First-principles data

BaPdHf7O16 in P1, (001) surface by r²SCAN => surface energy γ 1.1 J m-2
triclinic Mo₁₃V₂(1-10) in P-1 by r²SCAN => surface energy γ 3.2 J m-2
tetragonal Al₂Pd₅U(100) in I4/mmm by r²SCAN => surface energy γ 1.5 J m-2
tetragonal PdThSi(101) in I4₁md by r²SCAN => surface energy γ 1.6 J m-2
cubic YLa₃O(211) in Pm-3m by r²SCAN+rVV10 => surface energy γ 1.1 J m-2
orthorhombic ZrGe₂(021) in Cmcm by r²SCAN+rVV10 => surface energy γ 1.3 J m-2
rhombohedral Zn₃RuSc₂(21-31) in R-3m by r²SCAN+rVV10 => surface energy γ 1.8 J m-2
orthorhombic CoNb₁₅B₁₆(130) in Cmm2 by r²SCAN => surface energy γ 3.3 J m-2
Cu2Al2Te3Se in C2, (110) surface by r²SCAN+rVV10 => surface energy γ 0.6 J m-2
orthorhombic V₅Si₄(010) in Pnma by r²SCAN => surface energy γ 2.0 J m-2
trigonal Ni₂₅Si₉(11-20) in P-3, spin-paired calculation by r²SCAN => surface energy γ 2.3 J m-2
Sr16Rh8Ta7NbO48 in I4/m, (001) surface by r²SCAN => surface energy γ 1.4 J m-2
tetragonal Ga₂Mn₆N(100) in P4/mmm by r²SCAN => surface energy γ 1.3 J m-2
monoclinic Al₂Se₃(100) in Cc by r²SCAN (remark: perhaps lowered by a distortion) => surface energy γ 0.5 J m-2
triclinic TaAl₈Sc₇F₄₈(100) in P-1 by r²SCAN => surface energy γ 0.8 J m-2
tetragonal Zn₂GeSiAs₄(100) in I-4 by r²SCAN+rVV10 => surface energy γ 1.0 J m-2